DFT results

We ran transition-state theory on RPBE//r2SCAN+rVV10 on the reaction Ge2H6(g) → Ge2H5* + H* (dissociative adsorption) at two bonded surface atoms (bare Ge and bare Ge) on hydrogen-passivated germanium (110) surface outside the reaction site (1.36 nm² cell) (remark: r2SCAN+rVV10 missed its lab check on barriers) and found that its decadic logarithm of the rate per available site in 1/s, from the gas phase over the barrier, at 1 Torr and 300 °C is -7.6, its decadic logarithm of the rate per available site in 1/s, from the gas phase over the barrier, at 1 Torr and 400 °C is -6.2 and its decadic logarithm of the rate per available site in 1/s, from the gas phase over the barrier, at 1 Torr and 500 °C is -5.2. When the etch step F2(g) → F (on a further Ge) + F (on its neighbour Si and the site's own Ge), with the surface's Si-Ge (the named bond) parted (the first reaction of F2 near the Ge-Si back bond of (*Si)2(*SiF)GeF) on Si0.5Ge0.5(100)-(2×1) surface, each dimer atom capped by one F (at a site where one Si atom starts bonded to Si at 2.35, Ge at 2.39, Ge at 2.40, Ge at 2.40 Å, 1.22 nm² cell) is calculated with transition-state theory on rev-vdW-DF2//r2SCAN+rVV10 (remark: r2SCAN+rVV10 missed its lab check on barriers; another bond may react more easily; one random arrangement of the alloy), the log10 of the rate in s⁻¹ at which a free site reacts over the barrier with the gas at 1 Torr, 250 °C is 4.4 and the log10 of the rate in s⁻¹ at which a free site reacts over the barrier with the gas at 1 Torr, 600 °C is 4.0. We ran transition-state theory on RPBE//r2SCAN+rVV10 on the reaction OH* + MeSO3H → O3SMe* + H2O (surface group's replacement) on α-cristobalite SiO2(101) with 4.9 single silanols per nm² (1.63 nm² cell) (remark: not checked against measurements) and found that its decadic logarithm of the rate per available site in 1/s, from the gas phase over the barrier, at 1 Torr and 100 °C is -12.3, its decadic logarithm of the rate per available site in 1/s, from the gas phase over the barrier, at 1 Torr and 200 °C is -9.7, its decadic logarithm of the rate per available site in 1/s, from the gas phase over the barrier, at 1 Torr and 300 °C is -8.0, its decadic logarithm of the rate per available site in 1/s, from the gas phase over the barrier, at 1 Torr and 400 °C is -6.7, its log10 of the surface reaction rate constant in s⁻¹, starting from the adsorbed state, at 100 °C is -5.9 and its log10 of the surface reaction rate constant in s⁻¹, starting from the adsorbed state, at 200 °C is -2.1. We ran transition-state theory on HSE06-D3(BJ)//r2SCAN+rVV10 with a ωB97M-V cluster correction on the reaction SiCl2(g) + Cl* → SiCl3* (insertion in a surface bond) at a surface Si atom that is rebonded to a step on Cl-covered Si(001)-2×1 with rebonded SB steps (4.73 nm² cell) (remark: not checked against measurements) and found that its decadic logarithm of the rate per available site in 1/s, from the gas phase over the barrier, at 1 Torr and 400 °C is -0.4, its decadic logarithm of the rate per available site in 1/s, from the gas phase over the barrier, at 1 Torr and 600 °C is 0.0, its decadic logarithm of the rate per available site in 1/s, from the gas phase over the barrier, at 1 Torr and 800 °C is 0.2, its decadic logarithm of the rate per available site in 1/s, from the gas phase over the barrier, at 1 Torr and 1000 °C is 0.5, its log10 of the surface reaction rate constant in s⁻¹, starting from the adsorbed state, at 400 °C is 7.9 and its log10 of the surface reaction rate constant in s⁻¹, starting from the adsorbed state, at 600 °C is 9.1. We ran transition-state theory on RPBE//r2SCAN+rVV10 on the reaction NH2* + HCOOH → O2CH* + NH3 (surface group's replacement) on β-Si3N4(10-10) with 4.5 NH2 and 4.5 NH per nm² (1.32 nm² cell) (remark: not checked against measurements; a barrierless path may exist) and found that its decadic logarithm of the rate per available site in 1/s, from the gas phase over the barrier, at 1 Torr and 100 °C is -12.3, its decadic logarithm of the rate per available site in 1/s, from the gas phase over the barrier, at 1 Torr and 200 °C is -9.6, its decadic logarithm of the rate per available site in 1/s, from the gas phase over the barrier, at 1 Torr and 300 °C is -7.8, its decadic logarithm of the rate per available site in 1/s, from the gas phase over the barrier, at 1 Torr and 400 °C is -6.5, its log10 of the surface reaction rate constant in s⁻¹, starting from the adsorbed state, at 100 °C is -4.5 and its log10 of the surface reaction rate constant in s⁻¹, starting from the adsorbed state, at 200 °C is -1.0. We ran transition-state theory on rev-vdW-DF2//r2SCAN+rVV10 on the reaction SiH4(g) → SiH3* + H* (dissociative adsorption; SiH3 goes to the Al adatom and H to the Al rest atom) at an adatom and the nearest rest atom (bare Al and bare Al) on clean AlN(0001)-2×2 with Al adatoms (1.00 nm² cell) (remark: r2SCAN+rVV10 missed its lab check on barriers; other bonds change too) and found that its decadic logarithm of the rate of passage over the barrier (s⁻¹ per empty site) starting from gas at 1 Torr and 1100 °C is 4.1, its decadic logarithm of the rate of passage over the barrier (s⁻¹ per empty site) starting from gas at 1 Torr and 1350 °C is 4.1 and its decadic logarithm of the rate of passage over the barrier (s⁻¹ per empty site) starting from gas at 1 Torr and 1600 °C is 4.0. We ran transition-state theory on rev-vdW-DF2//r2SCAN+rVV10 on the reaction SiH3CH3(g) → SiH2CH3* + H* (dissociative adsorption) at the two atoms of one dimer (bare Ge and bare Ge) on clean Si0.75Ge0.25(001)-2×1, strained to the lattice of Si (−1.0%) (2.36 nm² cell) (remark: r2SCAN+rVV10 missed its lab check on barriers; one random arrangement of the alloy) and found that its decadic logarithm of the rate per available site in 1/s, from the gas phase over the barrier, at 1 Torr and 400 °C is -0.3, its decadic logarithm of the rate per available site in 1/s, from the gas phase over the barrier, at 1 Torr and 600 °C is 0.3, its decadic logarithm of the rate per available site in 1/s, from the gas phase over the barrier, at 1 Torr and 800 °C is 0.7, its decadic logarithm of the rate per available site in 1/s, from the gas phase over the barrier, at 1 Torr and 1000 °C is 1.0, its log10 of the surface reaction rate constant in s⁻¹, starting from the adsorbed state, at 400 °C is 7.1 and its log10 of the surface reaction rate constant in s⁻¹, starting from the adsorbed state, at 600 °C is 8.3. When the reaction AsH3(g) → AsH2* + H* (dissociative adsorption) at the two atoms of one dimer (bare Si and bare Si) on clean Si(001)-2×1 with one As atom just underneath the site (2.36 nm² cell) is calculated with transition-state theory on rev-vdW-DF2//r2SCAN+rVV10 (remark: r2SCAN+rVV10 missed its lab check on barriers), the decadic logarithm of the rate per available site in 1/s, from the gas phase over the barrier, at 1 Torr and 400 °C is 3.4, the decadic logarithm of the rate per available site in 1/s, from the gas phase over the barrier, at 1 Torr and 600 °C is 3.2, the decadic logarithm of the rate per available site in 1/s, from the gas phase over the barrier, at 1 Torr and 800 °C is 3.1, the decadic logarithm of the rate per available site in 1/s, from the gas phase over the barrier, at 1 Torr and 1000 °C is 3.1, the log10 of the surface reaction rate constant in s⁻¹, starting from the adsorbed state, at 400 °C is 8.5 and the log10 of the surface reaction rate constant in s⁻¹, starting from the adsorbed state, at 600 °C is 9.5. When the ligand transfer F* + SiCl2(CH3)2 → Cl* + SiFCl(CH3)2, which hands Cl to a top Ti atom (originally bonded to 4 O and 2 F) on fluorinated anatase TiO2(101), with 10.3 F per nm² (1.16 nm² cell) is calculated with transition-state theory on RPBE//r2SCAN+rVV10 (remark: r2SCAN+rVV10 missed its lab check on barriers), the log10 of the rate in s⁻¹ at which a free site reacts over the barrier with the gas at 1 Torr, 150 °C is -24.4, the log10 of the rate in s⁻¹ at which a free site reacts over the barrier with the gas at 1 Torr, 250 °C is -19.7 and the log10 of the rate in s⁻¹ at which a free site reacts over the barrier with the gas at 1 Torr, 350 °C is -16.4. We ran transition-state theory on r2SCAN+rVV10 on the reaction Al(CH3)3(g) + NH2* → NH(Al(CH3)2)* + CH4(g) (exchange with a surface group; the two bonds swap partners) at a surface Ga atom on (0001) surface of GaN, hydrogen-terminated away from the reaction site (H on three top atoms in four, a neighbouring Ga bears H, 1.05 nm² cell) (remark: not checked against measurements; other bonds change too; the surface rearranged as it relaxed) and found that its decadic logarithm of the rate per available site in 1/s, from the gas phase over the barrier, at 1 Torr and 700 °C is 2.3, its decadic logarithm of the rate per available site in 1/s, from the gas phase over the barrier, at 1 Torr and 900 °C is 1.9 and its decadic logarithm of the rate per available site in 1/s, from the gas phase over the barrier, at 1 Torr and 1100 °C is 1.6. When the ligand transfer F* + BCl3 → Cl* + BFCl2, which hands Cl to a top Al atom (originally bonded to 3 O and 3 F; already with 2 Cl in place of as many F) on α-Al2O3(0001) slab with a fluorinated surface holding 15.3 F per nm² (1.37 nm² cell) is calculated with transition-state theory on HSE06-D3(BJ)//r2SCAN+rVV10 (remark: r2SCAN+rVV10 missed its lab check on barriers; a lower path may exist; a surface atom is also pulled from its site), the log10 of the rate in s⁻¹ at which a free site reacts over the barrier with the gas at 1 Torr, 150 °C is -16.8, the log10 of the rate in s⁻¹ at which a free site reacts over the barrier with the gas at 1 Torr, 250 °C is -12.7, the log10 of the rate in s⁻¹ at which a free site reacts over the barrier with the gas at 1 Torr, 350 °C is -9.9, the log10 of the surface reaction rate constant in s⁻¹ at 150 °C, from the adsorbed state is -10.6, the log10 of the surface reaction rate constant in s⁻¹ at 250 °C, from the adsorbed state is -5.7 and the log10 of the surface reaction rate constant in s⁻¹ at 350 °C, from the adsorbed state is -2.5. We ran transition-state theory on r2SCAN+rVV10 on the etch step CF4(g) → CF3 (on 1 Ni) + F (on 1 Si) (CF4 breaking its C-F bond) on uncovered (010) face of NiSi in the Pnma axis convention where b is the smallest lattice constant (1.13 nm² cell) (remark: not checked against measurements; the surface is metastable, as it has a lower form) and found that its log10 of the rate in s⁻¹ at which a free site reacts over the barrier with the gas at 1 Torr, 25 °C is -13.9, its log10 of the rate in s⁻¹ at which a free site reacts over the barrier with the gas at 1 Torr, 250 °C is -6.6, its log10 of the rate in s⁻¹ at which a free site reacts over the barrier with the gas at 1 Torr, 600 °C is -2.5, its log10 of the surface reaction rate constant in s⁻¹ at 25 °C, from the adsorbed state is -6.7 and its log10 of the surface reaction rate constant in s⁻¹ at 250 °C, from the adsorbed state is 1.5.